In transport along the (10-11)/[1-210] symmetric tilt grain boundary in hexagonal close-packed Ru
functional: PBEsol
remark: the same calculation in r2SCAN missed its lab check
E$_{m}$ of the substitutional In–Ru vacancy pair along [1-210]: 2.33 eV
E$_{m}$ of the substitutional In–Ru vacancy pair along [10-1-2]: 3.12 eV